[HSE03] orthorhombic Mg3Pd3Ga2(001) surface (No. 63), film thickness 13.1 Å (remark: doubtful: it includes the strain energy of another functional's geometry): γ_surf = 0.98 J m⁻²
[SG4] tetragonal TiTa(100) surface (No. 129), film thickness 4.9 Å: WF = 3.52 eV
[LDA] monoclinic CsLiCd3O4 (No. 8), neutral missing Cd atom (v_Cd) (site 3 of 3), vs. pure elements, 27 atoms/cell (remark: doubtful: it includes the strain energy of another functional's geometry): defect formation enthalpy ΔH_f = 4.48 eV
[PBEsol] Ba3SrPt4Te4 (C2/m): polycrystalline transverse sound velocity = 1.753 km/s, elastic Debye temperature θ_D = 193.4 K
[mTASK] Hf5Nb3CN7 (Pm), neutral Nb vacancy (site 3 of 3), 32-atom cell: D(E) averaged from about 0.4 eV below to about 0.4 eV above E_F = 0.251 states/eV per atom
[SevenNet-0 (machine-learned potential)] orthorhombic Ti3NbIr4Co4 (No. 44): volume = 13.5 Å³/atom
[HISS] tetragonal Nb4MoGe3(101) surface (No. 140), film thickness 4.5 Å: WF = 4.47 eV
[WC] orthorhombic SrCa3Sn2O8 (No. 38) (remark: doubtful: it includes the strain energy of another functional's geometry): ΔH_mix relative to Sr2SnO4 (I4/mmm) and Ca2SnO4 (I4/mmm) = 6.945 meV per atom